Calculations on aqueous [VO(H3SiO4)(OH)(H2O)3]⁺ (distorted octahedral, singlet, ligand bound by 1 O, protonated at O ×3; ligand, in any protonation state: silicate) with ωB97M-V/SMD//B3LYP-D4 with no outer waters yield a Wiberg index of the vanadium–oxygen bond to the ligand of 0.87, a V–O(oxo) WBI of 2.15, a Wiberg index for the vanadium–hydroxide bond of 1.03, a lowest V–OH2 Wiberg bond index of 0.14 and a highest WBI among the V–H2O bonds of 0.30.

With ωB97M-V/SMD//B3LYP-D4 with no outer waters, we obtain for the uncharged aqueous species [VO(H3SiO4)(OH)2] (tetrahedral, singlet, ligand bound by 1 O, protonated at O ×3; ligand, in any protonation state: silicate) a Wiberg index of the vanadium–oxygen bond to the ligand of 0.84, a V–O(oxo) WBI of 2.01 and a Wiberg index for the vanadium–hydroxide bond of 0.97.